Computed values

the (010) Ti₆TaIn₅ surface (Cmmm) (19.7 Å slab) was studied in r²SCAN+D3(BJ), where its density of states within about 0.2 eV of the Fermi level equals 0.965 states/eV per atom. Neutral Pt_Co in Y₅Co₂Pt (Fmmm) (supercell of 32 atoms) was studied in GGA-PBEsol, where its density of states within about 0.4 eV of the Fermi level equals 0.955 states/eV per atom. Within r2SCAN meta-GGA, Pd₆Al (R3̄) is found to have a density of 10.72 g/cm³, a mean distance to the nearest neighbour of 2.712 Å, a lattice constant a of 7.269 Å, a lattice constant c of 6.758 Å and a mean distance from Pd to its 12 nearest neighbours of 2.753 Å. A sheet of Pt2SSe2Te (P21) (4 layers) was studied in mTASK, where its theoretical band gap equals 0.53 eV. W substituting for Ti in LaTiAlGe2 (I-4m2) (1 in 5) was studied in HISS, where its density of states within about 0.4 eV of the Fermi level equals 0.405 states/eV per atom. The (010) surface of Fe2Pd7 (Fmmm) (11.3 Å film) was studied in r2SCAN meta-GGA, where its surface energy equals 1.56 J/m². Neutral Cu_Sn (next to 2 Au, 2 Cu and 8 Pd) in Pd₆AuCu₂Sn₃ (Pmmm) (supercell of 24 atoms) was studied in GGA-PBEsol, where its density of states within about 0.4 eV of the Fermi level equals 0.339 states/eV per atom. P_As (site 2 of 2) in a sheet of As₂S₂Se (1/8 substitution) was studied in HISS (remark: doubtful), where its ionization potential equals 6.54 eV. Within GGA-PBEsol, Co₂Pt₃NiAu₂ (P1̄) is found to have a net moment of 0.64 μB per atom. Within GGA-PBEsol, La2Au4Zn2AlGa (C222) is found to have an energy of formation of -0.63 eV per atom. Within SOGGA11, TaMoS₃Se (Cm) is found to have a density of states within about 0.4 eV of the Fermi level of 0.368 states/eV per atom. The (100) surface of UIrSi3 (I4mm) (4.1 Å film) was studied in MS0, where its density of states within about 0.2 eV of the Fermi level equals 0.666 states/eV per atom, its spin polarisation near the Fermi level equals 51.59 % and its largest spin moment on one atom equals 2.243 μB. Within GW (G0W0 from r²SCAN), neutral Ga_Al in ScGa₂AlN₄ (Amm2) (supercell of 32 atoms) is found to have a theoretical widest gap near the Fermi level of 3.680 eV and a theoretical gap between filled and empty levels of 3.680 eV. Within r2SCAN meta-GGA, the (100) YPd₅Al₂ surface (I4/mmm) (4.1 Å slab) is found to have a mean distance to the nearest neighbour of 2.580 Å, a distance between the film's outermost nuclei of 2.268 Å and a shortest distance between two atoms of 2.521 Å. Within GGA-PBEsol, LaNi₄Ge₂ (I4/mcm) is found to have an energy of formation of -0.53 eV per atom. Within HSE06 hybrid DFT, the (0001) RhCu₃Ga₃ surface (P6₃/m) (6.2 Å slab) is found to have a work function of 4.64 eV.